First-principles data

Calculations on tricarbonyl(trimethylenemethane)ruthenium adsorbed on a full inhibitor layer of HCOOH (bound by HCOOH → CHO2* + ½ H2; 6.7 per nm²) on clean Cu(111) (cell footprint 1.48 nm²) with r2SCAN+rVV10 yield a nearest-neighbour distance from the molecule's H to inhibitor O of 2.41 Å, a vertical position of the precursor's Ru atom relative to the topmost non-hydrogen atom of the unperturbed layer, positive above of 3.9 Å and a net molecular charge in the adsorbed state (Bader partitioning) of -0.01 e. With r2SCAN+rVV10, we obtain for bis(ethylcyclopentadienyl)ruthenium adsorbed on a full inhibitor layer of benzaldehyde (bound by benzaldehyde → benzaldehyde*; 2.2 per nm²) on clean TiN(100) (cell footprint 1.78 nm²) a nearest-neighbour distance from the molecule's H to inhibitor O of 2.48 Å, a vertical position of the precursor's Ru atom relative to the topmost non-hydrogen atom of the unperturbed layer, positive above of 2.6 Å and a net molecular charge in the adsorbed state (Bader partitioning) of 0.00 e. With r2SCAN+rVV10, we obtain for bis(ethylcyclopentadienyl)ruthenium adsorbed on a full inhibitor layer of acetic acid (bound by AcOH + OH* → C2H3O2* + H2O; 4.1 per nm²) on amorphous MoO3 with 4.1 OH/nm² (model of the native oxide on Mo) (cell footprint 1.46 nm²) (remark: a structure isn't fully relaxed; its electronic state is in doubt; one patch of a glass that a learned potential made; the reference layer relaxed to a lower form) a nearest-neighbour distance from the molecule's H to inhibitor O of 2.56 Å, a vertical position of the precursor's Ru atom relative to the topmost non-hydrogen atom of the unperturbed layer, positive above of 1.6 Å and a net molecular charge in the adsorbed state (Bader partitioning) of 0.11 e. Calculations on Mo(C6H6)2 adsorbed on a full inhibitor layer of acetylacetone (enol) (bound by Hacac + NH2* → C5H7O2* + NH3; 3.4 per nm²) on amorphous Si3N4 with 4.3 NH2 and 4.3 NH per nm² (1.16 nm² cell) with r2SCAN+rVV10 (remark: one patch of a glass that a learned potential made; the slab has a lower form) yield a nearest-neighbour distance from the molecule's H to inhibitor O of 2.44 Å, a vertical position of the precursor's Mo atom relative to the topmost non-hydrogen atom of the unperturbed layer, positive above of 2.6 Å and a net molecular charge in the adsorbed state (Bader partitioning) of 0.02 e.